vdW-DF2 run on LaScOS2 (P4/nmm, no. 129) finished: directional harmonic mean hole mass ⟨1/mh*⟩⁻¹ = 0.900 m₀
rVV10 run on monoclinic benzene (C6H6), under 4 GPa (remark: doubtful) finished: directional harmonic mean hole mass ⟨1/mh*⟩⁻¹ = 1.840 m₀